According to r2SCAN+rVV10, a full inhibitor layer of (dimethylamino)dimethyl(3,3,3-trifluoropropyl)silane (bound by SiMe2(C2H4CF3)(NMe2) + H* → SiC5H10F3* + C2H7N) on amorphous Al2O3 with 7.2 OH per nm² (1.11 nm² cell, 1.8 molecules per nm²) (remark: this method missed its lab check on layers' densities and losses; one patch of a glass that a learned potential made; the slab has a lower form) has an average energy change of the reaction per molecule of -1.33 eV and a ΔE for re-adding the most weakly bound molecule to the layer of -1.35 eV.

According to PBE0-D3(BJ)//ωB97X-D3(BJ), Mo(PF₃)₅ → Mo(PF₃)₄ + PF₃ (gas phase) (remark: not checked against measurements) has a dissociation energy at 0 K of 1.75 eV.

At the rev-vdW-DF2//r2SCAN+rVV10 level, the reaction Si2H6(g) → SiH3* + SiH3* (dissociative adsorption) at two neighbouring top atoms (bare Si and bare Si) on otherwise H-terminated Si(111) (1.15 nm² surface cell) (remark: r2SCAN+rVV10 missed its lab check on barriers) shows an Ea from the adsorbed state of 0.55 eV, an ETS − E(separated reactants) of 0.19 eV, an Ea,rev of 3.02 eV and a max(Ej − Ei) over all states i and later states j of the reaction path of 0.55 eV.

At the DD-r2SCAN level, Pd on Hf's site in monoclinic HfO2 (P21/c) (in its lowest form at each charge) (remark: not checked against measurements) shows a relaxation volume in charge state -1 with the Fermi level at the valence band maximum of 4.1 Å^3 and a charge-state -1 relaxation volume, Fermi level pinned to the conduction band edge of 2.8 Å^3.

At the r²SCAN level, As interstitial migration in germanium (path: the lowest for long-range travel, charge +1) (remark: a rival form or path lies close; this method missed its lab check) shows an Em(ΔV/V0 = -1.5%, hydrostatic strain) of 0.185 eV, an Em(ΔV/V0 = +1.5%, hydrostatic strain) of 0.225 eV, a minimum hopping barrier among orientations at ε_biaxial = -2% in the (001) plane of 0.263 eV, a minimum hopping barrier among orientations at ε_biaxial = +2% in the (001) plane of 0.295 eV, a migration energy at -1% strain under uniaxial stress along [110], most favorable orientation of 0.202 eV and a migration energy at +1% strain under uniaxial stress along [110], most favorable orientation of 0.195 eV.

At the PBEsol ΔSCF on r2SCAN+rVV10 geometries level, an Al atom (in CH3AlCl; bonded to C and Cl, and to O of the surface) of reacted AlMe2Cl (split into CH3AlCl (on O) and CH3 (on Si)) on surface of dried amorphous SiO₂, with exposed Si atoms under strain and 1.4 free OH per square nanometre (at a coverage of 0.69/nm²) (remark: not checked against measurements; one small patch, and a learned potential made the glass; the surface is metastable, as it has a lower form; other products may be lower) shows a ΔEB(Al 2p3/2) relative to gaseous Me2AlCl (reference Al bound to 2 C and Cl) of 0.35 eV.

According to HSE06 on r2SCAN geometries, an In atom (bonded to 6 O; to 5 O without the defect; 3.19 Å from the defect) at an O vacancy holding one H (charge +1; as H on metal; the missing O was bonded to 2 In and 1 Zn; nearest metals In at 1.9 Å, In at 2.0 Å, In at 3.2 Å, Zn at 3.4 Å and In at 3.4 Å) in amorphous InGaZnO4 of low density (5.53 g/cm³) (remark: such values missed their lab check, which had only other elements; a learned potential made the glass; includes a lasting rearrangement of the glass) has an indium-115 quadrupolar coupling C_Q of -420 MHz.

At the DD-PBE0 level, fluorine substituting for oxygen in amorphous indium gallium zinc oxide (In:Ga:Zn = 4:2:3) (O site with bonds of 1.82 Å to Ga, 1.97 and 2.02 Å to Zn and 2.26 Å to In before substitution) (remark: a learned potential made the glass; not checked against measurements; one site in one model) shows a (1-/1+) transition level below the conduction band of -0.56 eV.

At the r²SCAN level, the Ru_Cu-C_i pair in copper (Fm3̄m) (108-atom host supercell) (remark: not checked against measurements) shows an Eb of the most stable configuration found (Eb > 0 for attraction) of 1.031 eV.

At the PBEsol + a Boltzmann size-effect model level, hcp rhenium (P6₃/mmc) (J ⟂ [1̄21̄0] within the (101̄1) surface plane, single crystal, Fuchs-Sondheimer-type diffuse surfaces with p = 0) (remark: not checked against measurements; the lattice has imaginary phonons at 295 K in one or more functionals) shows an electrical resistivity at T = 295 K for a square cross-section interconnect line with 5 nm width of 20.4 μΩ cm, an electrical resistivity at T = 295 K for a square cross-section interconnect line with 10 nm width of 15.4 μΩ cm and an electrical resistivity at T = 295 K for a square cross-section interconnect line with 20 nm width of 12.9 μΩ cm.

At the r2SCAN+rVV10 level, HfCl4 adsorbed on a full inhibitor layer of trimethoxy(propyl)silane (bound by Si(nPr)(OMe)3 → SiC6H15O3* + ½ H2; 1.9 per nm²) on clean Ru(0001) (1.57 nm² supercell) shows a closest Hf···O contact, Hf of the molecule to O of an inhibitor of 2.24 angstrom, a vertical position of the precursor's Hf atom relative to the topmost non-hydrogen atom of the unperturbed layer, positive above of 0.5 angstrom and a net Bader charge on the adsorbed molecule of -0.12 e.

According to r2SCAN+rVV10, MoCl5 adsorbed on a full inhibitor layer of octylphosphonic acid (bound by OctPO3H2 + NH2* → PC8H18O3* + NH3; 4.3 per nm²) on a-Si₃N₄ with an areal density of 4.3 per nm² for NH₂ and 4.3 per nm² for NH (1.16 nm² supercell) (remark: not checked against measurements; one patch of a glass that a learned potential made; the slab has a lower form) has an energy of molecular adsorption, with negative values meaning bound of -0.54 eV.

At the scalar-relativistic r2SCAN level, a free pair of neutral phosphorus and tantalum atoms (lowest electronic state found, classical scattering, repulsive part of the potential, vs. center-of-mass energy) (remark: not checked against measurements) shows a cross section for momentum transfer at an energy of 100 eV of 3.97 Å², a cross section for momentum transfer at an energy of 300 eV of 2.45 Å², a cross section for momentum transfer at an energy of 1000 eV of 1.28 Å² and a cross section for momentum transfer at an energy of 3000 eV of 0.655 Å².

At the a collision-limit estimate on ωB97M(2)//PBE0-D3(BJ) level, the gas-phase reaction MoO2(NEt2)2 → MoO2(NEt2) + NEt2 (remark: not checked against measurements) shows an upper bound on log10(k∞/s⁻¹) at 200 °C of -15.9, an upper bound on log10(k∞/s⁻¹) at 300 °C of -9.5 and an upper bound on log10(k∞/s⁻¹) at 400 °C of -5.0.

According to r2SCAN on r2SCAN+rVV10 geometries, wz-ZnO with V_Zn at the 180° DW on (213̄0) (IDB* wall with one kink per 2.5 unit cells, moving by kink propagation, q = -2, wall area per defect 89 Å²) (remark: not checked against measurements; uncorrected for its images' field, which can attract the wall) has a binding energy of the defect to the domain wall, positive for attraction of 0.347 eV and an unsigned energy difference of the defect between the two domains of 0.000 eV.

At the r²SCAN level, B incorporated on the Si sublattice (B_Si) in titanium monosilicide (Pnma) shows a ΔV_rel, 192-site supercell of -8.6 Å^3, a distance from the point-defect atom to the closest silicon atom of 2.19 angstrom, a displacement of the B defect atom from its site center of 0.11 angstrom and a QTAIM charge of the B defect atom of -1.56 e.

At the LAK on r2SCAN geometries level, a Zn atom (neighbours O at 1.89, 1.90, 1.98 and 2.37 Å; nearest metal Zn at 2.81 Å; 2.37 Å from the defect) at interstitial H (charge +1; as a hydroxyl; nearest metals Zn at 2.4 Å, Zn at 2.6 Å, In at 2.6 Å, In at 2.8 Å and In at 3.0 Å) in non-crystalline In-Zn oxide of metal composition In:Zn = 1:1 (remark: such values missed their lab check; a learned potential made the glass) shows a ⁶⁷Zn C_Q of 40.0 MHz and an electric field gradient asymmetry parameter of 0.42.

According to r2SCAN+rVV10, BH3 adsorbed on bare Mo(110) (coverage 0.89 per nm², intact) (remark: this method missed its lab check) has an E_ads (vs. ½ B₂H₆) of -2.10 eV.

At the r2SCAN+rVV10 with PBEsol's Born charges and ε∞ level, rs-MgO (16-f.u. supercell, 1 Mg replaced with Be) ((111) film clamped to the lattice of VN, space group Cm, pseudocubic axes a ≤ b ≤ c, single domain at 0 K and fixed strain) (remark: this method missed its lab check; r2SCAN+rVV10 misses the rise in permittivity seen in real (Be,Mg)O films) shows a ⟨εs⟩ of 9.32, a static dielectric constant perpendicular to the film of 9.89, a static relative permittivity along the a axis of 9.24, an εb(0) of 9.24 and a c-axis static κ of 9.48.

At the r2SCAN+rVV10 level, the removal of one surface atom as H2O(g) on HF-adsorbed fluorinated m-ZrO₂(1̄11) (rearranged, with surface F, 6.0 HF/nm²) (1.33 nm² surface cell) (remark: not checked against measurements; a rebuilt layer, which a real surface needn't reach; an upper bound) shows a minimum removal energy over the sites sampled, any ligands coming from the surface of 1.63 eV.

According to r2SCAN+rVV10//rev-vdW-DF2, the reaction N(CH3)2* → CH3NCH2* + H* on Si-terminated tetragonal MoSi2(112) precovered with 1.6 N(CH3)2 per nm² (surface cell area 1.24 nm²) (remark: not checked against measurements) has a ΔrE for separately adsorbed species of 0.33 eV.

At the r²SCAN level, In interstitial in amorphous SiOCN with an H content of 11% (for q = 0, averaged over cells with only the lowest-energy site of each counted) (remark: the glass is a bond-switching model) shows an In Bader charge of 0.40 e and a M_tot of 1 Bohr magnetons.

According to scalar-relativistic r2SCAN, a free pair of neutral beryllium and lanthanum atoms (spin treatment: unrestricted, state: lowest found) has a Nα − Nβ at R = 0.125 Å of 1, a Nα − Nβ at R = 0.15 Å of 1, a Nα − Nβ at R = 0.2 Å of 1, a Nα − Nβ at R = 0.25 Å of 1, a Nα − Nβ at R = 0.3 Å of 1 and a Nα − Nβ at R = 0.35 Å of 1.